We ran r2SCAN-D4//PBE0-D3(BJ) on the gas-phase reaction B(OSiMe3)3 → B(OSiMe3)2 + OSiMe3 (remark: not checked against measurements) and found that its bond dissociation enthalpy at 298 K is 592.7 kJ/mol.

We ran r2SCAN-D4//PBE0-D3(BJ) on the gas-phase reaction Zr(NMe2)3(OtBu) → Zr(NMe2)2(OtBu) + NMe2 (remark: not checked against measurements) and found that its bond dissociation enthalpy at 298 K is 340.5 kJ/mol.